{"formula": "Li(H2SO4)3(HSO4)", "sg": "P1", "xc": "r2SCAN+rVV10", "calculated direct gap Eg^dir [eV]": 6.87}